DFT results

| crystal | symmetry | experiment | theory | remark | result |
|---|---|---|---|---|---|
| P | C2/m | P (black phosphorus, Cmce): electron mass = 0.33 m_e (single crystal, cyclotron mass, field perpendicular to ac plane, 10.4 meV, cyclotron resonance) | r²SCAN+rVV10 | - | electron effective mass 0.62 m_e |
| TlAgNpS3 | Cmcm | - | r2SCAN | - | mean atomic volume 25 Å³/atom |
| ZrOsAs | P-62m | - | r2SCAN | - | per-atom electron population of the occupied Zr(4d) states 3.2; normalized first moment of the occupied Zr 4d projected density of states about EF -3.08 eV; per-atom electron population of the occupied Os(5d) states 7.1; normalized first moment of the occupied Os 5d projected density of states about EF -2.91 eV; per-atom electron population of the occupied As(4s) states 1.5; normalized first moment of the occupied As 4s projected density of states about EF -12.96 eV |
| Ni3AlSi | C2/m | - | r2SCAN | metallic, and in good metals electrons carry most of the heat | Pugh ratio (K/G) 2.48; vl 6.67 km s⁻¹; shear sound velocity 3.41 km s⁻¹; average acoustic velocity 3.82 km s⁻¹; Debye temperature (ΘD) 511 K; κ_min 1.5 W/m·K |